Formula; Space group; System; Theory; Result
barium yttrium niobate; I4/m, #87; -; Meep, on r²SCAN with the gap of HSE06; "polarization extinction ratio (PER) of the wire grid at 193 nm 44.5 dB; wire-grid transmittance T at λ = 193 nm 27 %"
MnCrF6; P-1, #2; temperature: 300; Boltzmann equation in PET-OMat, on a structure that the potential relaxed and DFT didn't; "directionally averaged lattice contribution to the thermal conductivity at 300 K (MLFF + BTE) 5.31 W/(m·K); largest eigenvalue of the κl tensor at 300 K (MLIP + BTE) 6.98 W/(m·K); smallest principal value of the MLIP-based BTE lattice thermal conductivity tensor at 300 K 3.88 W/(m·K); κL anisotropy (max/min) at 300 K from the phonon BTE with an ML potential 1.80; directionally averaged lattice thermal conductivity κL of the isotopically pure crystal at 300 K from the phonon BTE with an ML potential 5.32 W/(m·K); average phonon broadening relative to mode frequency at 300 K from the BTE with a machine-learning force field 3.30 %"
Tl2Ag2TeS(100) surface; P21/m, #11; -; r²SCAN; surface energy σ 0.18 J m-2
Li4Bi2O; Cmmm, #65; -; vdW-DF3-opt2; "ρ 6.42 g cm⁻³; energy relative to the most stable decomposition products 27 meV per atom; N(EF) 0.20 per eV per atom"
KNbS2; P21/m, #11; -; HSE06; computed energy band gap 0.00 eV
Sr3W2O7; I4/mmm, #139; -; r²SCAN; atomic volume 13.6 A^3/atom
YSb3Se6; Pmn21, #31; -; r²SCAN; "ρ 5.52 g cm⁻³; energy relative to the most stable decomposition products 28 meV per atom; cohesive energy 3.43 eV atom⁻¹"
AgAlTeS; Cc, #9; -; r²SCAN+rVV10; "rigidity modulus 18 GPa; modulus of elasticity 49 GPa"